First-principles data

amorphous Ti58Ta42 oxide | r2SCAN+rVV10 (remark: a learned potential made the glass) | optical dielectric constant 5.05 | static relative permittivity 25.9
non-crystalline Zn0.49Ge0.22Hf0.17Sn0.12O1.51 | r2SCAN+rVV10 (remark: a learned potential made the glass) | optical dielectric constant 3.90 | static relative permittivity 13.8
amorphous Zn70Sn30 oxide | r2SCAN+rVV10 (remark: a learned potential made the glass) | optical dielectric constant 4.31 | static relative permittivity 14.8
amorphous Zn42Ga30Sn28 oxide | r2SCAN+rVV10 (remark: a learned potential made the glass) | optical dielectric constant 4.01 | static relative permittivity 13.3
non-crystalline Ti0.91Ta0.09O2.045 | r2SCAN+rVV10 (remark: a learned potential made the glass) | optical dielectric constant 5.62 | static relative permittivity 32.8
non-crystalline Zr0.55Ta0.21Al0.17Lu0.07O1.985 | r2SCAN+rVV10 (remark: a learned potential made the glass) | optical dielectric constant 4.28 | static relative permittivity 20.5
amorphous In55Zn39Ga6 oxide | r2SCAN+rVV10 (remark: a learned potential made the glass) | optical dielectric constant 4.46 | static relative permittivity 14.2
non-crystalline Ge29S25Se46 | r2SCAN+rVV10 (remark: a learned potential made the glass) | optical dielectric constant 5.49 | static relative permittivity 7.40
non-crystalline Si0.65Na0.3B0.05O1.525 | r2SCAN+rVV10 (remark: a learned potential made the glass) | optical dielectric constant 2.26 | static relative permittivity 5.53
amorphous Sb41Te31Se28 | r2SCAN+rVV10 (remark: a learned potential made the glass) | optical dielectric constant 16.3 | static relative permittivity 44.6
non-crystalline Al0.73Nb0.27O1.77 | r2SCAN+rVV10 (remark: a learned potential made the glass) | optical dielectric constant 3.49 | static relative permittivity 12.7
non-crystalline Ti0.76La0.24O1.88 | r2SCAN+rVV10 (remark: a learned potential made the glass) | optical dielectric constant 5.00 | static relative permittivity 27.5
amorphous Hf76Ti13La11 oxide | r2SCAN+rVV10 (remark: a learned potential made the glass) | optical dielectric constant 4.53 | static relative permittivity 21.5
non-crystalline B43C28N29 (ρ = 3.231 g/cm³) | r2SCAN+rVV10 (remark: a learned potential made the glass; the glass is under strong stress) | optical dielectric constant 7.22 | static relative permittivity 11.3
non-crystalline O0.6667Hf0.3333 | r2SCAN+rVV10 (remark: a learned potential made the glass) | optical dielectric constant 4.40 | static relative permittivity 19.2
non-crystalline Hf0.64Al0.18Zr0.18O1.91 | r2SCAN+rVV10 (remark: a learned potential made the glass) | optical dielectric constant 4.29 | static relative permittivity 18.8